| crystal | symmetry | system | method | remark | result |
|---|---|---|---|---|---|
| Ga5 Rh2 | P1̄, triclinic | neutral vacancy on the Rh sublattice, 28-atom cell | DFT (PBEsol) | - | DOS within ~0.4 eV of E_F 0.275 states/eV per atom |
| Mo1 Pd1 Se4 | P2₁/c, monoclinic | - | revTPSS | - | DOS within ~0.4 eV of E_F 0.588 states/eV per atom |
| Sn9 Sr1 Y2 | P4/mmm, tetragonal | substitutional Hf impurity at the Y site, 1 in 4 | r2SCAN+SOC | - | DOS within ~0.4 eV of E_F 0.470 states/eV per atom |
| Ca2 Ir1 Ni4 Sb3 | C222, orthorhombic | substitutional Ag impurity at the Ni site (site 3 of 3), 1 in 12 | HISS | - | DOS within ~0.4 eV of E_F 0.493 states/eV per atom |
| Sc3Cu2Al7 | C2/m | - | DFT (LDA) | - | DOS within ~0.4 eV of E_F 0.418 states/eV per atom |
| S7 Se1 Sn2 Ta2 | P3m1, trigonal | substitutional Sb impurity at the S site (site 1 of 7), 1 in 28 | DFT (r2SCAN) | - | DOS within ~0.4 eV of E_F 0.328 states/eV per atom |
| In1 Ni4 Pd1 | F4̄3m, cubic | substitutional Cu impurity at the Ni site, 3.12% Cu | DFT (PBEsol) | - | DOS within ~0.4 eV of E_F 1.175 states/eV per atom |
| Hf1 S2 Se1 Sn2 Te3 | P1, triclinic | - | HISS | - | DOS within ~0.4 eV of E_F 0.251 states/eV per atom |
| Fe4 Ge2 Hf1 | P4₂/mnm, tetragonal | neutral Hf antisite on the Fe site, 28-atom cell | DFT (PBEsol) | doubtful | DOS within ~0.4 eV of E_F 0.888 states/eV per atom; spin polarisation in the vicinity of the Fermi level -1.12 %; total magnetization of the cell 11.88 Bohr magnetons; highest spin moment of any atom 1.151 Bohr magnetons |
| C1 N2 Nb2 Ta1 | P6̄m2, hexagonal | substitutional W impurity at the Nb site (next to 3 C and 3 N), 1 in 16 | DFT (PBEsol) | - | DOS within ~0.4 eV of E_F 0.319 states/eV per atom |
| Ba2 Pd3 Sb4 Y1 | C222, orthorhombic | substitutional Pt impurity at the Pd site (4-fold site), 1 in 9 | DFT (r2SCAN) | - | DOS within ~0.4 eV of E_F 0.358 states/eV per atom |
| Fe4 Ir7 Ni1 | P3̄m1, trigonal | substitutional Zn impurity at the Fe site (site 2 of 2), 25% Zn | DFT (PBEsol) | - | DOS within ~0.4 eV of E_F 1.052 states/eV per atom; spin polarisation in the vicinity of the Fermi level 6.52 %; total magnetization of the cell 6.562 Bohr magnetons; highest spin moment of any atom 2.391 Bohr magnetons |
| HfRh6Sb | P4/mmm | neutral C interstitial, 32-atom cell | DFT (PBEsol) | - | DOS within ~0.4 eV of E_F 0.673 states/eV per atom |
| La6 P2 Se3 Si1 | C2/m, monoclinic | neutral H interstitial, 36-atom cell | DFT (LDA) | - | DOS within ~0.4 eV of E_F 0.326 states/eV per atom |
| MgLa2InN | P4/mmm | Fe substituting for Mg, 1 in 6 | DFT (r2SCAN) | - | DOS within ~0.4 eV of E_F 0.424 states/eV per atom; spin polarisation in the vicinity of the Fermi level -2.87 %; total magnetization of the cell 2.736 Bohr magnetons; highest spin moment of any atom 2.692 Bohr magnetons |
| cubic Laves phase TiCo₂ | - | - | vdW-DF2 | - | DOS within ~0.4 eV of E_F 1.393 states/eV per atom |
| platinum (101̄1) surface | P6₃/mmc, hexagonal | 8.6 Å film | DFT (r2SCAN) | - | DOS within ~0.4 eV of E_F 1.254 states/eV per atom |
| Ag2 Cu1 Sb1 Se4 | I4̄2m, tetragonal | - | DFT (PBEsol) | - | DOS within ~0.4 eV of E_F 0.414 states/eV per atom |
| Ag1 Ca2 Ga6 Sn1 | P4̄m2, tetragonal | neutral Sn antisite on the Ca site, 30-atom cell | DFT (PBEsol) | - | DOS within ~0.4 eV of E_F 0.288 states/eV per atom |
| W2Ir3Co3 | P-6m2 | Rh substituting for Ir, 11.1% Rh | DFT (PBEsol) | - | DOS within ~0.4 eV of E_F 0.749 states/eV per atom; spin polarisation in the vicinity of the Fermi level 2.87 %; total magnetization of the cell 4.075 Bohr magnetons; highest spin moment of any atom 0.538 Bohr magnetons |
| Cu2 Hf1 Pd5 | C2/m, monoclinic | - | DFT (LDA) | - | DOS within ~0.4 eV of E_F 0.275 states/eV per atom |
| D019 WIr₃ | - | substitutional Sb impurity at the W site, 25% Sb | MS-B86bl | - | DOS within ~0.4 eV of E_F 0.516 states/eV per atom |
| WMo2VTe8 | Pmm2 | - | BEEF-vdW | - | DOS within ~0.4 eV of E_F 0.396 states/eV per atom; spin polarisation in the vicinity of the Fermi level -13.23 %; highest spin moment of any atom 0.859 Bohr magnetons |
| C15 YbRh₂ | - | neutral Rh antisite on the Yb site, 24-atom cell | OFR2 | 4f moments left out | DOS within ~0.4 eV of E_F 1.205 states/eV per atom; spin polarisation in the vicinity of the Fermi level -2.22 %; highest spin moment of any atom 0.376 Bohr magnetons |
| Sc6Sn2O | Fm-3m | - | DFT (PBEsol) | - | DOS within ~0.4 eV of E_F 1.127 states/eV per atom |
| D019 Ti3In | P63/mmc | Si substituting for In, 1 in 6 | hybrid DFT (HSE06) | - | DOS within ~0.4 eV of E_F 0.587 states/eV per atom |
| Al4 Ir1 Rh1 | P4/mmm, tetragonal | substitutional Mn impurity at the Rh site, 1 in 4 | DFT (r2SCAN) | - | DOS within ~0.4 eV of E_F 0.305 states/eV per atom; spin polarisation in the vicinity of the Fermi level 0.50 %; total magnetization of the cell 2.122 Bohr magnetons; highest spin moment of any atom 2.606 Bohr magnetons |
| InGa3Te4 | P63mc | Sn substituting for Ga (site 1 of 3), 1 in 18 | rVV10 | - | DOS within ~0.4 eV of E_F 0.095 states/eV per atom |
| Ag2 Au4 Ca1 | I4/mmm, tetragonal | - | DFT (r2SCAN) | - | DOS within ~0.4 eV of E_F 0.317 states/eV per atom |
| Ag2 O4 P1 | I4/mmm, tetragonal | neutral vacancy on the O sublattice, 28-atom cell | DFT (PBEsol) | - | DOS within ~0.4 eV of E_F 0.326 states/eV per atom |
| In4 Lu1 Ni2 Y1 | Amm2, orthorhombic | - | DFT (PBEsol) | - | DOS within ~0.4 eV of E_F 0.453 states/eV per atom; Voigt–Reuss–Hill shear modulus 45.36 GPa; aggregate Young's modulus Y (VRH) 117.2 GPa; max. Γ phonon freq. (computed cell) 205.6 cm^-1; enthalpy of mixing ΔH_mix from the Cmcm end members YNiIn₂ and LuNiIn₂ 0.294 meV per atom; Hill-averaged Poisson ratio 0.292 |
| Ag1 Au1 Pd2 V2 | C2, monoclinic | - | mBEEF | - | DOS within ~0.4 eV of E_F 0.812 states/eV per atom; spin polarisation in the vicinity of the Fermi level 38.73 %; highest spin moment of any atom 1.931 Bohr magnetons |